DFT results

Task: estimate the DFT (r2SCAN) result for the (11̄1) Al₁₃Li₁₂O₂₆ surface in P1̄.
Answer: specific surface energy 1.42 J m⁻²

Task: estimate the DFT (r2SCAN) result for an isolated Cu impurity in Ti₂BC in C2/m.
Answer: enthalpy of solution of Cu 2.15 eV, copper solution energy E_sol at saturation 2.25 eV, ΔV per Cu atom 10.0 Å3 and heat of solution at saturation minus that from the element 0.10 eV

When ZnSiAs2 (chalcopyrite, I-42d) is measured, the density is 4.7 g/cm³.
Q: What does DFT (r2SCAN) give for ZnSiAs2 in C222?
A: The density is 4.71 g/cm3, the energy above the lowest-energy combination of other phases is 8 meV atom⁻¹ and the atomization energy per atom is 3.24 eV/atom.

Task: estimate the DFT (r2SCAN) result for GaBeBr₃ in P2₁/c.
Answer: average volume per atom 29.5 Å^3/atom

Task: estimate the hybrid DFT (HSE06) result for TaErCa₂O₆ in R3 (remark: 4f levels left out).
Answer: calculated lowest direct bandgap 6.20 eV

Task: estimate the DFT (r2SCAN) result for Ba5Sr2O5(O2)2 in I4/mmm.
Answer: modulus of rigidity 39 GPa and modulus of elasticity in tension 99 GPa

Q: What does the RPA on formation and cohesion (on r²SCAN's orbitals) give for C15 HfCo2 in Fd-3m?
A: The E_coh (RPA) is 5.19 eV/atom.

Task: estimate the r²SCANh result for Ga₆CdMg₁₆PbAg₈S₃₂ in P1.
Answer: average volume per atom 22.5 Å^3/atom

Q: What does HSE06, as a correction to r²SCAN+rVV10 give for the (221) CdAg₂SiTe₃Se surface in Cm?
A: The HSE06 ionization potential is 5.49 eV and the depth of the HSE06 conduction band edge below the vacuum level at the most stable surface is 4.24 eV.

Task: estimate the DFT (r2SCAN) result for MnGaO3 in Ibca.
Answer: incompressibility 198 GPa

Q: What does hybrid DFT (HSE06) give for SnTiF₆ in Fm3̄m?
A: The calculated bandgap energy is 3.92 eV.

Q: What does DFT (r2SCAN) give for Ni₇Ta₃₃Si₈ in I422?
A: The density is 14.28 g/cm3, the energy above the lowest-energy combination of other phases is 93 meV atom⁻¹, the atomization energy per atom is 7.31 eV/atom and the density of states at the Fermi level is 0.69 per eV per atom.

Q: What does r²SCAN+rVV10 give for In₃Zr₄Na₄N₂ in P3m1?
A: The density is 4.84 g/cm3, the energy above the lowest-energy combination of other phases is 72 meV atom⁻¹, the atomization energy per atom is 4.28 eV/atom and the density of states at the Fermi level is 0.45 per eV per atom.

Task: estimate the DFT (r2SCAN) result for the (10-2) surface of Li4CoNi2CuSn4 in P21/m.
Answer: specific surface energy 0.79 J m⁻²

Task: estimate the r²SCAN+rVV10 result for Na2MgSnS4 in P2/m.
Answer: formation energy from the elements -1.21 eV/atom

Task: estimate the DFT (r2SCAN) result for TaScC₂ in Fd3̄m.
Answer: weighted surface energy of the Wulff shape 1.62 J m⁻², equilibrium crystal shape (ECS) flatness 1, elongation of the crystal's equilibrium form 1 and 5 nm particle formation energy -0.652 eV/atom